First-principles data

monoclinic Ag₂Al₅ (space group C2/m), on the lattice of Co2Al5 by DFT (PBEsol) → electron-phonon coupling strength λ 0.306, electronic MFP λe (T = 300 K) 16.75 nm
orthorhombic Sr₂GaGe (space group Amm2), on the lattice of Ca2GaGe by DFT (r2SCAN) (remark: doubtful) → electron-phonon coupling strength λ 0.298, electronic MFP λe (T = 300 K) 4.301 nm
orthorhombic WNb₂C₃ (space group Amm2) by DFT (r2SCAN) → electron-phonon coupling strength λ 1.071, electronic MFP λe (T = 300 K) 2.105 nm
orthorhombic Pt₂CuAl (space group Pmmm) by DFT (r2SCAN) → electron-phonon coupling strength λ 0.158, electronic MFP λe (T = 300 K) 29.31 nm
cubic TiAuZn₂ (space group F4̄3m), on the lattice of TiPdZn2 by DFT (PBEsol) → electron-phonon coupling strength λ 0.460, electronic MFP λe (T = 300 K) 4.061 nm
orthorhombic MgSi (space group Pnma) by DFT (r2SCAN) → electron-phonon coupling strength λ 0.396, electronic MFP λe (T = 300 K) 6.836 nm
orthorhombic PtRh₃ (space group Pmm2) by DFT (PBEsol) → electron-phonon coupling strength λ 0.590, electronic MFP λe (T = 300 K) 3.509 nm
ZrTiNb2N4 (space group Pmm2) by DFT (r2SCAN) → electron-phonon coupling strength λ 0.424, electronic MFP λe (T = 300 K) 5.646 nm
orthorhombic YCu₃Al₂ (space group Cmmm) by DFT (r2SCAN) → electron-phonon coupling strength λ 0.295, electronic MFP λe (T = 300 K) 11.56 nm
IrAlO4 (space group Cmmm) by DFT (r2SCAN) (remark: doubtful) → electron-phonon coupling strength λ 0.145, electronic MFP λe (T = 300 K) 11.02 nm
rock-salt TaC (space group Fm3̄m), +0.8% biaxial strain in the (110) plane by DFT (PBEsol) → electron-phonon coupling strength λ 0.801, electronic MFP λe (T = 300 K) 4.443 nm [lab value: unstrained TaC (Fm-3m): electron–phonon coupling constant 0.62]
orthorhombic La₂AlSi (space group Amm2) by DFT (r2SCAN) → electron-phonon coupling strength λ 0.559, electronic MFP λe (T = 300 K) 2.667 nm